- TaMo8 [I4/mmm], +2.25% shear, axes [001] and [100]: r²SCAN (remark: without LO-TO splitting) top optical phonon 280 cm-1
- FeAsF6 [R-3]: r2SCAN+rVV10 (remark: not the ground state) net moment 0.62 μB/atom
- Na2TlNbO4 [I-42m], -3% equibiaxial strain in (001), other strain components zero: r²SCAN (remark: without LO-TO splitting) top optical phonon 822 cm-1
- Sr2ScAlO6 [Fm-3m]: PBEsol density of states within about 0.2 eV of the Fermi level 0.803 states/eV per atom, shear modulus (Hill average) 65.52 GPa, Young's modulus (Hill average) 171.2 GPa, elastic constant C11 283.2 GPa, elastic constant C12 79.63 GPa, elastic constant C44 48.41 GPa
- ZrTeHBr [R3m], in the ZrTeHI lattice: r2SCAN+D3(BJ) lowest optical phonon at the zone centre (negative if imaginary) 101.9 cm⁻¹
- fergusonite lanthanum orthoniobate, +0.8% axial strain in the [001] direction: r²SCAN energy relative to the unstrained cell 0.131 meV/atom, uniaxial stress, positive in tension 0.391 GPa
- Cd2Hg2ZnSe5 [Cm], under biaxial strain of +1.5% in the (001) plane: LC-ωPBE calculated smallest direct gap 5.303 eV, energy relative to the unstrained cell 2.776 meV/atom, mean in-plane stress, positive in tension 1.116 GPa
- MnPd2Ga [Fm-3m]: r²SCAN energy of formation -0.60 eV/atom; vs lab value: formation enthalpy -218 kJ/mol (L21)
- Sr2OBr2 [Ibam]: SevenNet-l3i5+D3(BJ) (machine-learned potential) energy of formation -2.62 eV/atom
- RhIn2 [Fm-3m]: BEEF-vdW (remark: without LO-TO splitting) top optical phonon 147 cm-1
- BeCdSn2SbAs3 [Cm]: PBEsol shear modulus (Hill average) 29.21 GPa, Young's modulus (Hill average) 74.87 GPa, highest zone-centre vibration of the computed cell 491.6 cm⁻¹, energy of mixing from BeCdSn2As4 and BeCdSn2Sb4 in the I-42m structure 11.13 meV/atom, Poisson's ratio (Hill average) 0.281, longitudinal speed of sound in a polycrystal 4.135 km/s
- K2NiF4-type rubidium tetrachlorocadmate: HSE06+BSE binding energy of the lowest direct exciton 0.857 eV, energy of the lowest bright exciton 4.112 eV, refractive index at 589 nm with excitons 1.822
- Cu3Au-type Ni3In, uniaxial [001] strain of +2.4%, laterally clamped: WC density of states within about 0.2 eV of the Fermi level 1.046 states/eV per atom, mean Fermi velocity 2.269 10⁵ m/s, spin polarisation near the Fermi level -49.20 %, largest spin moment on one atom 0.264 μB
- SnGe8C [R3m]: r2SCAN+rVV10 energy of formation 0.32 eV/atom
- Ga3AlP2Bi2 [Amm2]: PBEsol shear modulus (Hill average) 28.35 GPa, Young's modulus (Hill average) 73.04 GPa, Poisson's ratio (Hill average) 0.288, longitudinal speed of sound in a polycrystal 4.037 km/s, transverse speed of sound in a polycrystal 2.203 km/s, elastic Debye temperature 248.7 K
- SrRhF6 [R-3]: r²SCAN volume 15.5 Å³/atom
- cubic gallium(III) antimonide: LDA volume 27.6 Å³/atom
- TaWGe2 [Pm]: HSE03 lowest optical phonon at the zone centre (negative if imaginary) 43.80 cm⁻¹
- TiNi2 [Fd-3m], -1.6% axial strain in the [001] direction: HSE06 lowest optical phonon at the zone centre (negative if imaginary) -81.16 cm⁻¹
- NbWSiP [Imm2]: r²SCAN density 9.020 g/cm³, mean distance to the nearest neighbour 2.487 Å, lattice constant a 3.265 Å, lattice constant b 3.429 Å, lattice constant c 11.04 Å, mean distance from the Si site to its 6 nearest neighbours 2.547 Å
- Ti4AgAl3 [I4/mmm]: HISS calculated band gap 0.00 eV
- Sc3NiCu2 [Cmmm]: PBEsol density of states within about 0.2 eV of the Fermi level 0.691 states/eV per atom
- MnRu2As [Fm-3m]: HSE06 calculated band gap 0.00 eV
- Ag3Cu [P6_3/mmc]: HSE06 energy of formation 0.06 eV/atom
- MoPd2 [R-3m]: HSE06 energy of formation -0.01 eV/atom
- Ti2NbBi [P4/mmm]: HSE12s lowest optical phonon at the zone centre (negative if imaginary) 120.9 cm⁻¹
- Na2AgRhCl6 [R3]: PBEsol elastic constant C33 18.11 GPa, elastic constant C44 5.40 GPa, Poisson's ratio (Hill average) 0.316, longitudinal speed of sound in a polycrystal 2.910 km/s, transverse speed of sound in a polycrystal 1.510 km/s, elastic Debye temperature 173.1 K
- MgCuAl [Imma]: r²SCAN phonon-limited resistivity at 300 K 6.1 μΩ cm
- VTa2Nb2 [C2/m]: HSE06 calculated band gap 0.00 eV
- Ga2NP [Pmn2_1]: HISS calculated band gap 0.79 eV
- tungstenite (tungsten(IV) sulfide) [P6_3/mmc], +2.25% axial strain in the [11-20] direction: DD-r2SCANH calculated band gap 1.47 eV; vs lab value: unstrained WS2 (2H, P63/mmc): band gap 1.35 eV (bulk)
- Zn2TiO4 (dizinc titanate) [C2/m]: PBEsol energy of formation -2.12 eV/atom; vs lab value: Zn2TiO4 (Fd-3m): formation enthalpy -393.1 kcal/mol, or -2.435 eV/atom (298 K)